Ba5Ta4O15 (P-3m1) (+1.6% uniaxial strain along [1-100]) was studied in HSE, where its calculated band gap equals 4.61 eV. Experimentally, Ba5Ta4O15 (P-3m1) has a band gap of 4.06 eV (undoped).
GeSi7 (Cmm2) was studied in HSE, where its calculated band gap equals 0.76 eV.
GaAlB2N4 (Pm) (+3% biaxial strain in the (010) plane, other dimensions held) was studied in r²SCAN, where its calculated band gap equals 3.86 eV.
Te4Sb3AsBr4 (Cm) (on the lattice of Te4Sb3AsI4) was studied in HSE06+D3(BJ), where its calculated band gap equals 1.16 eV.
Within HSE, Ba4Ge2SeS7 (P1) (on the lattice of Ba4Si2SeS7) is found to have a calculated band gap of 3.18 eV.
Within HSE, Mo3CuAl2 (Amm2) is found to have a calculated band gap of 0.00 eV.
Y2PtAg (P4/mmm) was studied in HISS, where its calculated band gap equals 0.00 eV.
NaBi2TaO6 (R3) (-3% biaxial strain in the (10-10) plane) was studied in GGA-PBEsol, where its calculated band gap equals 2.93 eV.
MgZnSSe (P63mc) (at 2 GPa) was studied in r²SCAN, where its calculated band gap equals 2.71 eV.
ilmenite-type ZnTiO3 (R-3) was studied in HISS, where its calculated band gap equals 5.53 eV. As measured, it has a band gap of 3.1 eV.
Within LDA+SOC, CdAl2S4 (I4/m) is found to have a calculated band gap of 1.80 eV. In the lab, CdAl2S4 (tetragonal, I-4) shows a band gap of 4.2 eV (approximate).
TiNbVW (F-43m) (-1.5% biaxial strain in the (001) plane) was studied in optB88-vdW, where its calculated band gap equals 0.00 eV.
Fe6Ni3Si2Ge (Imm2) was studied in GGA-PBEsol, where its calculated band gap equals 0.00 eV.
rock-salt BaTe (Fm-3m) (+3% biaxial strain in the (110) plane, other dimensions held) was studied in rev-vdW-DF2, where its calculated band gap equals 1.55 eV.
Within HSE, SrAu2Zn2 (I4/mmm) is found to have a calculated band gap of 0.00 eV.
Ir2AlGa (Fm-3m) was studied in GGA-PBEsol, where its calculated band gap equals 0.00 eV.